Compound & Space group & Theory & Remark & Enthalpy of mixing ΔH_mix from the Immm end members Au₅SnAs₂ and Pd₅SnAs₂ [meV per atom] \\
\hline
orthorhombic As2 Au4 Pd1 Sn1 & Immm & r2SCAN meta-GGA & doubtful: the cell and its end members may not have kept one structure & -3.971 \\